First-principles data

With a mean-field microkinetic model on RPBE//rev-vdW-DF2 (worse than guessing on published processes), we obtain for thermal-mode ALD Ru on Ru(0001) (precursor: RuOF4, co-reactant: Zn(C2H5)2) (doses: 10 Pa for 2 s then 100 Pa for 10 s, with 5 s purges) (remark: this model missed its lab check; etching; that may be false, as this functional puts deposition too far uphill; etching may be this functional's error) a net Ru deposition per ALD cycle at 400 °C of -1.1 atoms/nm².